According to GGA-PBEsol, Sr2PdPtBi2 (Pc, monoclinic) has a ΔEf of -0.72 eV atom⁻¹.
According to HSE, BeZnTe2 (I-42d, tetragonal) has a CBM effective mass of 0.33 m_0.
According to GGA-PBEsol, ordered Ag2PtIn0.5Al0.5 (P-6m2, hexagonal) has a bulk elastic modulus of 129 GPa.
At the G0W0+BSE level, RbNaTe (P4/nmm, tetragonal) shows a n(589 nm) with excitonic effects of 2.209.
At the WC level, ordered Mg0.75Zn0.25O (P-43m, cubic) (at 4 GPa) shows a V/N of 11.8 Å3/atom.
According to HSEsol, Cd3HgS2Te2 (P3m1) (+1% uniaxial strain along [0001]) has a theoretical band gap of 0.41 eV.
According to r²SCAN, ordered ZnS0.5Se0.25Te0.25 (Pm, monoclinic) (uniaxially strained by -1.6% along [100]) has a V/N of 22.3 Å3/atom.
At the r2SCAN-L level, CdFe2SiP (I4mm, tetragonal) shows a ΔEf of -0.13 eV atom⁻¹.